4H-SiC in P63mc, P on C's site next to P on Si's site, on the hexagonal site of C and the quasi-cubic site of Si, net spin 1 μB at charge +1 and 0 μB at charge 0
functional: HISS
remark: one charge is never the lowest (negative U); such values missed their lab check
vertical emission energy if radiative (electron capture at charge +1): 0.14 eV
vertical photoionization energy (electron release from charge 0): 1.79 eV
vertical emission energy if radiative (hole capture at charge 0): 1.89 eV
vertical photoionization energy (hole release from charge +1): 3.55 eV

reaction Ni(acac)2* → Ni(CH3C(O)CHC(CH2)O)(acac)* + H* on Ni/Si-terminated NiSi(111) precovered with 3.9 CH3 per nm², 1.54 nm² cell, acac: acetylacetonate
functional: RPBE//rev-vdW-DF2
remark: it binds differently on the clean surface
energy of the transition state less that on the clean surface, both relative to the gas: 1.94 eV

amorphous multicomponent oxide with In, Ga and Zn cations in a mole ratio of 1:1:4, 12 In atoms, no defects, quench #6
functional: HSE06 on r2SCAN geometries
remark: such values missed their lab check, which had only other elements; a learned potential made the glass
mean size of the quadrupole coupling C_Q of ¹¹⁵In (over all): 249 MHz
mean size of the quadrupole coupling C_Q of ¹¹⁵In (over the 7 bonded to 5 O): 238 MHz
mean size of the quadrupole coupling C_Q of ¹¹⁵In (over the 4 bonded to 6 O): 255 MHz

cubic yttrium oxide in Ia-3, Co interstitial, at the lowest point of the migration energy curve
functional: HSE06
remark: the supercell may bias an open shell's anisotropy; not checked against measurements
lowest principal value of the elastic dipole (positive if it expands the crystal) (charge +1, Fermi level at the valence band top): 2.8 eV
middle principal value of the elastic dipole (positive if it expands the crystal) (charge +1, Fermi level at the valence band top): 2.8 eV
highest principal value of the elastic dipole (positive if it expands the crystal) (charge +1, Fermi level at the valence band top): 6.7 eV

rearranged form of amorphous HfO2 with F, then modified (O replaced by 2 F: 1.7 per nm²), recoil ejection of HfF from the surface, kick along the outward normal to the group HfF as a whole, which has 5 Hf-O and 2 Hf-F bonds to the surface and whose Hf lies 3.35 Å below the highest atom, 1.19 nm² cell at 0 K
functional: r2SCAN
remark: a learned potential made the glass; on a coarse k-mesh that may miss the band edges
calculated band gap of the slab (before the kick): 4.38 eV

Si(100)-(2×1), with one F on each dimer atom, O atom (in C5H2F6O2; bonded to C, and to Si of the surface; accepting an H bond from O) of reacted hexafluoroacetylacetone (enol) (inserted into a surface Si-Si bond), coverage 0.85 per nm²
functional: r2SCAN on r2SCAN+rVV10 geometries
remark: other products may be lower
Bader charge of O (ground state): -1.40 e
Bader charge of O (with the core hole, counting its charge): -0.82 e
adsorbate's gain of Bader electrons with the core hole (which overstates the charge transfer): 0.27

reactant complex of the gas-phase protolysis Co(acac)2 + H2O2 → Co(acac)(OOH) + Hacac, quartet; Hacac: acetylacetone (enol), acac: acetylacetonate
functional: PBE0-D3(BJ)//ωB97X-D3(BJ)
remark: not checked against measurements
enthalpy at 298 K relative to the separated reactants: -38.9 kJ/mol

reaction Co(Me-amd)2(g) → Co(s) + C2H4(g) + C2H2(g) + 4 HCN(g) + 4 H2(g), Me-amd: N,N'-dimethylacetamidinate
functional: ωB97M(2) with measured sublimation enthalpies
remark: the same calculation in ωB97M-V missed its lab check
reaction enthalpy at 298 K: 7.23 eV

N_Si associated with H near the interface between SiO2 and Si(001), model 2, in the silicon, 3.1 Å away from interface 1
functional: r2SCAN
remark: one site in one model; shallow levels aren't counted
stable charge across the gap of Si: 0.00 e

gaseous WCl5(NiPr2), name: pentachloro(diisopropylamido)tungsten
functional: PBE0-D3(BJ)//ωB97X-D3(BJ)
remark: not checked against measurements
vertical ionization energy: 9.16 eV
vertical electron affinity: 3.37 eV
adiabatic electron affinity: 3.57 eV
anion vertical detachment energy: 3.70 eV

zinc-blende indium phosphide, substitutional W on the In site, net spin moment: 2 μB for charge +1, 1 μB for charge 0
functional: DD-r2SCAN
remark: such values missed their lab check
vertical emission energy if radiative (electron capture at charge +1): 0.13 eV
vertical photoionization energy (electron release from charge 0): 0.32 eV
vertical emission energy if radiative (hole capture at charge 0): 1.16 eV
vertical photoionization energy (hole release from charge +1): 1.35 eV

second transition state in the aqueous oxidation of the Si-Si bond of SiH(NH2)2-SiH3 (a cluster model of silicon-rich nitride) by peracetic acid, 3 further explicit waters, etchant at 1 mol/L, multistep oxidation; at this point: 2 Si-O bonds form, Si-Si breaks and O-O breaks
functional: ωB97M-V/SMD//B3LYP-D4
Si-Si Wiberg bond order (bond to the leaving group): 0.70
intrinsic atomic orbital charge on the central Si: 1.22 e
intrinsic atomic orbital charge on the leaving Si: 0.36 e
Si-O Wiberg bond order (forming bond): 0.06

aqueous reaction in which H2SO5 oxidizes the silicon–silicon bond of SiHF-Si on an edge of the hydrogen-capped ten-silicon cage representing the silicon (100) face, microsolvated by 3 additional waters, 1 M etchant with its components preassociated, oxidation via a stepwise route
functional: LC-ωPBE-D3(BJ)/SMD//B3LYP-D4
remark: this method missed its lab check
Gibbs energy of the reactant complex relative to the separated reactants (25 °C): 21.1 kJ/mol
Gibbs energy of the first transition state relative to the separated reactants (Si-O forms and H transfer, 25 °C): 82.8 kJ/mol
Gibbs energy of the intermediate relative to the separated reactants (adduct, 25 °C): 72.9 kJ/mol
Gibbs energy of the second transition state relative to the separated reactants (Si-O forms, Si-Si breaks, O-O breaks and H transfer, 25 °C): 105.6 kJ/mol
Gibbs energy of the product complex relative to the separated reactants (25 °C): -477.8 kJ/mol

one Sr atom on a free-standing 1H-MoTe2 sheet with an O impurity on one Te site of the upper surface
functional: HSE06+rVV10 on r2SCAN+rVV10 geometries
remark: not checked against measurements
barrier to pass through the sheet from where it lands (from above): 3.91 eV
barrier to pass through the sheet from where it lands (from below): 2.17 eV

BH3···AlH2Br product complex formed by gas-phase ligand exchange between BH2Br and AlH3, multiplicity: singlet
functional: ωB97M-V//ωB97X-D3(BJ)
remark: not checked against measurements
enthalpy at 298 K relative to the separated reactants: -229.4 kJ/mol

elementary step Al(CH3)3* ⟶ Al(CH3)2* + CH3* on Al3Ti(110) (Al termination) precovered with 3.6 CH3CH(CH3)O/nm², supercell area of 1.4 nm²
functional: rev-vdW-DF2
remark: this method missed its lab check on clean surfaces' barriers; the layer rearranges into a higher form than its reference, and a lower one may exist; an adsorbed state may be short-lived; the saddle has no imaginary mode on a rigid slab
reverse activation barrier from the separately adsorbed products: 1.09 eV

2H-WSe2 (P63/mmc) with P on 1% of the Se sites (3.2×10²⁰ cm⁻³), bulk layered crystal, periodic array of neutral dopants, at the undoped r2SCAN+rVV10 lattice, no spin-orbit coupling
functional: LAK on r2SCAN+rVV10 geometries
remark: the same calculation in HSE06 missed its lab check; the mass is rough, as the band is strongly mixed; the sampled k-points may miss some valleys
optical effective mass of the holes: 0.913 m_e
unscreened plasma energy: 0.698 eV

HfZrO4 (HZO) in P-1, substitutional Br on the O site, ordered alloy, 2i site coordinated by 1 Hf, 2 Zr and 1 O, mean distance 2.20 Å
functional: r2SCAN with HSE06 band edges
remark: a further charge may be stable; this method missed its lab check
highest stable charge: 3 e

α-AlF3(01-12) at its sixfold site, ligand transfer F* + TiCl4 → Cl* + TiFCl3, which hands Cl to a top Al atom (originally bonded to 6 F; already with 2 Cl in place of as many F), 1.92 nm² cell
functional: HSE06-D3(BJ)//r2SCAN+rVV10
remark: not checked against measurements; the ligand ends on another atom
reaction energy (from the separated reactants to the separated products): 0.12 eV

HCOOH* → CHOH* + O* on Ru(0001) with 0.6 p-cymene molecules per nm² preadsorbed, 1.59 nm² cell, cymene: p-cymene
functional: harmonic transition-state theory on r2SCAN+rVV10//rev-vdW-DF2
remark: the same calculation in rev-vdW-DF2 missed its lab check on clean surfaces' barriers; an adsorbed state may be short-lived
log10 of the backward rate constant in s⁻¹ (300 °C, per site at unit coverages): 2.6

amorphous Ga-Zn oxide (Ga:Zn = 2:1), O atom (bonded to 2 Ga and 1 Zn; 3.82 Å from the defect) at an O vacancy holding two H (charge +2; as one H on metal and a hydroxyl; the missing O was bonded to 2 Ga and 1 Zn; nearest metals Ga at 1.7 Å, Zn at 2.0 Å, Ga at 2.5 Å, Zn at 2.9 Å and Ga at 3.1 Å)
functional: r2SCAN
remark: such values missed their lab check; a learned potential made the glass; includes a lasting rearrangement of the glass
quadrupole coupling C_Q of ¹⁷O: 3.41 MHz
field-gradient asymmetry η: 0.31

clean wurtzite ZnO(10-10), C atom (in C4H13N2Si; bonded to 3 H and N; one of 4 alike) of the adsorbed product of the step SiH(NMe2)3 → SiH(NMe2)2* + NMe2*, at a coverage of 0.75/nm²
functional: PBEsol ΔSCF on r2SCAN+rVV10 geometries
remark: not checked against measurements; the product may have lower forms
core-level C 1s binding-energy shift (relative to C bonded to 3 H and N in gaseous SiH(NMe2)3): 0.58 eV

m-HfO2 in P21/c with S replacing anions on 6.25% of anion sites, relaxed lattice, Hf32O60S4 simulation cell
functional: HSE06 on r2SCAN+rVV10 geometries
remark: not checked against measurements
calculated band gap (counting any defect levels): 3.80 eV

organosilicate glass (SiCOH) in porous form (methyl:Si = 2:3, cell formula Si27C18O45H54), reaction Si-O + H2S → Si-SH + H-O of one molecule with one Si-O bond, avg. over 3 typical bond sites
functional: rev-vdW-DF2 on r2SCAN+rVV10 geometries
remark: the same calculation in r2SCAN+rVV10 missed its lab check on reaction energies; the glass is a bond-switching model
reaction energy (from the free gas and the empty glass, negative if favourable): 0.80 eV

second intermediate in the aqueous cleavage of the Si-C bond of SiF3-CF3 (a cluster model of a low-k film, as made or after a plasma) by F⁻, 3 further explicit waters, etchant at 1 mol/L, associative path; at this point: adduct
functional: ωB97M-V/SMD//B3LYP-D4
Si-C Wiberg bond order (bond to the leaving group): 0.60
intrinsic atomic orbital charge on the central Si: 1.86 e
intrinsic atomic orbital charge on the leaving C: 0.54 e
Si-O Wiberg bond order (new bond): 0.37

a-SiO2 with F (reconstructed), one impact of a neutral 25 eV Ar atom, impinging along the normal, aimed 0.1 Å from the highest Si, with the line 0.89 Å from an F atom 0.8 Å over the top and 0.10 Å from an Si atom 0.4 Å under the top, surface at 0 K
functional: r2SCAN molecular dynamics
remark: not checked against measurements; one trajectory, not a mean; a learned potential made the glass
number of the slab's bonds left broken (between the atoms that remain, after relaxing): 1
number of new bonds in the slab (between the atoms that remain, after relaxing): 2

GaF3(01-12) (6-fold coordinated site), ligand transfer F* + SiHCl(CH3)2 → Cl* + SiHF(CH3)2, which hands Cl to a top Ga atom (originally bonded to 6 F), 2.01 nm² supercell
functional: rev-vdW-DF2//r2SCAN+rVV10
remark: not checked against measurements
energy of the most strongly bound state found (relative to the separated reactants): -1.78 eV
reaction energy (from the most strongly bound state found to the separated products): 1.19 eV

amorphous In-Ga-O with In:Ga = 1:5, O atom (bonded to 1 In and 2 Ga at 1.91 to 2.14 Å), no defects, quench #8
functional: r2SCAN
remark: such values missed their lab check; a learned potential made the glass
quadrupole coupling C_Q of ¹⁷O: 5.98 MHz
field-gradient asymmetry η: 0.36

amorphous In-Ga-O with In:Ga = 1:2, Ga atom (bonded to 6 O; 3.15 Å from the defect) at interstitial H (charge -1; as H on metal; nearest metals In at 1.7 Å, In at 2.3 Å, Ga at 3.0 Å, In at 3.1 Å and Ga at 3.1 Å)
functional: LAK on r2SCAN geometries
remark: such values missed their lab check; a learned potential made the glass; usually not the lowest form at this charge
quadrupole coupling C_Q of ⁷¹Ga: 23.6 MHz

reaction Ti(CH3)2(Cp)* → Ti(CH3)(Cp)* + CH3* on Si-terminated TiSi(210) (axes b < c < a)
functional: RPBE//rev-vdW-DF2
remark: this method puts whole depositions too far uphill
reaction energy (each species adsorbed separately): -0.25 eV

amorphous SiO2 with one OH group to six Si (modelled as Si36O75H6), one Cl2 molecule, at one cell's bottleneck, in a ring of 11 Si and 11 O atoms, centred 2.07 Å from the nearest atom of the undisturbed glass, closest contact Cl to O 2.68 Å
functional: r2SCAN+rVV10
remark: the glass is a bond-switching model; counted from a lower form of the glass; a lower path may be missing
length of the hop over the barrier: 2.1 Å
largest net move of an atom of the glass in the hop over the barrier: 0.9 Å
barrier of that single hop from its shallower side (at coarser settings): 0.29 eV
barrier of that single hop from its deeper side (at coarser settings): 0.37 eV

Ge(111), with one H on each top Ge atom, etch step (*Ge)SiH2(OH) + HF(g) → *GeH + SiH2F(OH)(g) (HF breaking the last Si-Ge back bond), 1.25 nm² cell
functional: r2SCAN+rVV10
remark: its k-points omit Γ, so the gap may be too wide
lowest unoccupied level of the slab (after the step, with any gaseous product gone, relative to vacuum): -3.20 eV